Computed values

compound; symmetry; theory; remark; formation energy per atom [eV atom⁻¹]
LuMoN3; Cmcm; DFT-r2SCAN; -; -1.09
YCuNiP2; I-4m2, #119; DFT-HSE06; -; -0.92
Zn6SSe5; P3m1, #156; DFT-r2SCAN; -; -0.86
Ca4ZnIn; P4/mmm, #123; optB88-vdW; -; -0.31
SrMgZn2HF7; Amm2, #38; mBEEF; doubtful: it includes the strain energy of another functional's geometry; -2.81
Ti4SnN2O; P-6m2, #187; DFT-r2SCAN; -; -1.73
Sc2MgO4; R3m, #160; RPA@r²SCAN; -; -3.51
Hf3LiAl2; P4/mmm, #123; r²SCAN+SOC; -; -0.12